Ag3Ni2O6Pt (No. 12) by DFT (PBEsol) → magnetic moment 0.25 μB/atom
V2MoMn (Fm-3m) by optB86b-vdW (remark: doubtful: it includes the strain energy of another functional's geometry) → formation energy -0.18 eV/atom
InCr4NiSe8 (I-4m2), I substituting for Se (next to 3 Cr and 1 Ni), 1 in 16 by DFT (PBEsol) (remark: doubtful) → lattice constant a 7.417 Å, lattice constant c 10.49 Å, mean distance from the doped site to its 4 nearest neighbours 2.673 Å, change in volume per atom 2.076 %
Mo2Ti (No. 164), (10-11) facet, 8.9 Å thick layer by DFT-LDA → work function 4.14 eV
As4Cu4Sr3 (No. 164), neutral strontium vacancy (site 2 of 2), simulation box of 33 atoms by DFT (PBEsol) → density of states within about 0.4 eV of the Fermi level 0.404 states/eV per atom
HfZr12Zn3 (P4/mmm), neutral Hf-on-Zr antisite (site 1 of 5), 32-atom cell, from the pure elements by DFT (PBEsol) → formation energy 0.00 eV
Fe3MnTe4 (No. 215) by N12 (remark: not the ground state) → magnetic moment 0.72 μB/atom
HfMo8Nb2 (No. 12), (110) facet, 9.3 Å thick layer by rev-vdW-DF2 (remark: doubtful: it includes the strain energy of another functional's geometry) → surface energy 3.35 J/m2
CSb2Ti6 (No. 225), (111) facet, 14.3 Å thick layer by r2SCAN meta-GGA → density of states within about 0.2 eV of the Fermi level 0.951 states/eV per atom
Gd2Mg3Ni2 (No. 65) by PET-OMat-S (machine-learned potential) → shear modulus (Hill average) 22.71 GPa, Young's modulus (Hill average) 59.13 GPa, Poisson's ratio (Hill average) 0.302, longitudinal speed of sound in a polycrystal 3.841 km/s, transverse speed of sound in a polycrystal 2.046 km/s, elastic Debye temperature 242.6 K
Na3CrH6 (R-3), Mn substituting for Cr, 1 in 7 by DD-RSH-CAM (remark: doubtful) → calculated widest gap near the Fermi level 5.979 eV
IrSiY (No. 62), hafnium-on-yttrium substitution, x_Hf = 25% by r2SCAN meta-GGA → lattice constant a 6.736 Å, lattice constant b 4.142 Å, lattice constant c 7.467 Å, mean distance from the doped site to its 16 nearest neighbours 3.119 Å, change in volume per atom -3.058 %